Crystal	Space group	Method	net magnetic moment μ [μ_B/atom]
ordered V₃In₀.₅Al₀.₅	Pm-3	DFT (r2SCAN)	0.00